{"formula": "Na2 O8 P2 Th1", "sg": "C2/c, no. 15", "xc": "r²SCAN", "remark": "elastically unstable", "elastic modulus c11 [GPa]": 112, "elastic modulus c12 [GPa]": 45.8, "elastic modulus c13 [GPa]": 26.9, "elastic modulus c22 [GPa]": 104, "elastic modulus c23 [GPa]": 27.8, "elastic modulus c33 [GPa]": 88.2}